According to DFT (r2SCAN), Ge2P6Pb3Sn (space group P31m, no. 157) (remark: doubtful: it includes the strain energy of another functional's geometry) has an alloy formation enthalpy from the P3m1 parent compounds PbSnP2 and PbGeP2 of -4.361 meV per atom.